Calculated properties

According to DFT-LDA, a sheet of In2GaS3 (remark: doubtful: the cell and its end members may not have kept one structure) has a mixing enthalpy ΔH_mix with respect to InS and GaS in the same 2D structure of 6.442 meV per atom.
According to PET-OMat-S (machine-learned potential), a two-dimensional (2D) nanosheet of InGa5S6 (remark: doubtful: the cell and its end members may not have kept one structure) has a mixing enthalpy ΔH_mix with respect to InS and GaS in the same 2D structure of 9.261 meV per atom.
At the MACE-MPA-0+D3(BJ) (machine-learned potential) level, a two-dimensional (2D) nanosheet of InGa3S4 (remark: doubtful: the cell and its end members may not have kept one structure) shows a mixing enthalpy ΔH_mix with respect to InS and GaS in the same 2D structure of 17.84 meV per atom.